First-principles data

compound; case; method; remark; ΔQ (+1/0) [amu^½ Å]; maximum atomic displacement between charge states +1 and 0 [Å]
monoclinic HfO2; Ir interstitial, total spin moment of 0 μB in the +1 charge state and 1 μB in the 0 charge state; HISS; one charge is never the lowest (negative U); 6.35; 0.43